DFT results

NbN (P63mc) by PBE => in-plane ρλ product 30.40 10⁻¹⁶ Ω m², out-of-plane (c-axis) ρλ product 22.40 10⁻¹⁶ Ω m², ΔE (vs. P63/mmc phase) 361.0 meV per atom